* gallium(III) arsenide, nitrogen substitutional on arsenic (NAs), charge 0, atom: As with 4 Ga at 2.45 to 2.50 Å, 3.9 Å from the defect: PBEsol ΔSCF on r2SCAN geometries (remark: such values missed their lab check; one k-point can split like atoms by about 0.3 eV) EB(As 3d) − EB(As 3d, perfect crystal) -0.02 eV